Computed values

FeGe3K2Se8 [P21, #4] / GGA-PBE / μ_spin(Fe) 3.12 Bohr magnetons
NaCl-type LaS / BLYP / TO phonon wavenumber at the Brillouin zone centre 232 1/cm
AsZn [Pbca, #61] / revPBE+D3 / formation energy per atom -0.07 eV atom⁻¹
TlSe-type STl / GGA-PBE / a-axis lattice constant 7.999 Å / lattice parameter c 6.971 Å [measured: a = 7.79, c = 6.8 Å (TlSe type (B37), tetragonal, X-ray diffraction)]
corundum-type Cr2O3, lattice parameters and atomic positions from r2SCAN+U / r2SCAN+U with independent particles and r2SCAN+U's gap, where absorption reaches 1 per μm (remark: by direct transitions alone, 0.08 eV above the indirect gap) / calculated Eg (optical) 3.11 eV [measured: band gap 3.5 eV (eskolaite)]
RhSb3 [Im-3] / PBE+D3 / bulk elastic modulus 98 GPa [measured: bulk modulus 95 GPa (skutterudite)]
FeSi-type OsSi [P213], on the r2SCAN structure / G0W0@r2SCAN, plus r2SCAN's shift by spin-orbit coupling / calculated bandgap 0.47 eV [measured: band gap 0.34 eV (cubic)]
Se3Zr [P21/m, #11] / HSEsol / calculated Eg^dir 1.24 eV